Formula & Space group & Case & Method & Vacancy-induced change in total magnetic moment [μ_B] \\
\hline
AgSbBr4 & P2/c & neutral Sb vacancy & r2SCAN+rVV10 & 1 \\
AgMg2GaTe4 & I-42m & neutral Ag vacancy & r²SCAN & 0.00 \\
CdCu2SiSeS3 & Cm & neutral Cu vacancy (VCu) & r²SCAN & 0.00 \\
SrPtSn & Pnma & neutral Sn vacancy & r²SCAN & 0.00 \\
LaMg4Pd2 & P42/mnm & neutral Pd vacancy & r²SCAN & 0.00 \\
orthorhombic W3Lu2O12 & - & neutral O vacancy (VO) & r²SCAN & 0.00 \\
1T-NiLi2O2 & - & neutral O vacancy (VO) & r2SCANh & 0.00 \\
Nb8BaO14 & Pbam & neutral O vacancy (VO) & r²SCAN & 0.00 \\